Calculations on a surface Zn atom (bonded to 3 O, and to Cl of the adsorbate; 1.3 Å below the adsorbate-free surface's top heavy atom) beside reacted AlMe2Cl (split into C2H6Al (on O) and Cl (on Zn)) on hydroxylated wurtzite ZnO(0001), with 5.6 bridging OH per nm² (coverage 0.92 per nm²) with PBEsol ΔSCF on r²SCAN+rVV10 geometries (remark: its lab check passed, but had no case like this; the slab has an unscreened polarization field; the slab's own field lowers the top's lines by roughly 0.2 eV against the substrate's; other products may be lower) yield a Zn 2p3/2 chemical shift referenced to the substrate's own Zn 2p3/2 line of 0.37 eV. Calculations on a Zn atom (bonded to 2 C, and to O and Zn of the surface) of intact adsorbed ZnMe2 on clean amorphous InGaZnO4 surface (coverage 0.86 per nm²) with r²SCAN ΔSCF on r²SCAN+rVV10 geometries (remark: its lab check passed, but had no case like this; one small patch, and a learned potential made the glass; at best metastable, as a reacted form is lower) yield a Zn 2p3/2 chemical shift referenced to the substrate's own Zn 2p3/2 line of 0.89 eV, an initial-state contribution to the substrate-referenced zinc 2p3/2 binding-energy shift of 1.06 eV and a final-state relaxation term in BE(Zn 2p3/2) − BE(substrate Zn 2p3/2) of -0.17 eV.